Calculated properties

BaMg2S3 in Immm | r2SCAN+rVV10 | net spin moment 0.00 μB/atom
ErPtSi in Pnma | DFT (r2SCAN) | E_form -1.31 eV per atom
Sr23CaHf4O32 in Cmmm | r2SCAN0 | E_form -3.18 eV per atom
alpha-Ta2C(0001) surface | DFT (r2SCAN) | r2SCAN-calculated energy of nondissociative adsorption of H2O -0.78 eV